1. V3AlN (Cmcm): PBEsol+DMFT calculated electronic band gap 0.00 eV
2. CdS (P3m1), constrained to the HgS lattice: PBEsol calculated electronic band gap 0.99 eV; vs lab value: unstrained CdS (greenockite, P63mc): band gap = 2.4 eV
3. GeI3 (R-3), (10-10) biaxial strain, ε = -3%: HSE06+D3 calculated electronic band gap 2.81 eV
4. C12F8N4S2 (C2/m): rVV10 calculated electronic band gap 0.42 eV
5. Ge3Sn2S3Te2 (Cm): r²SCAN calculated electronic band gap 0.33 eV
6. LiH3N3C3Se3Cl (R3m), at 8 gigapascals: B3LYP calculated electronic band gap 1.80 eV
7. RbCrSe2O8 (P-3), up-up-down magnetic order: PBE0-1/3 calculated electronic band gap 6.72 eV
8. Na4TeO5 (I4), +1% (110) biaxial strain, out-of-plane dimension fixed: SCAN calculated electronic band gap 2.25 eV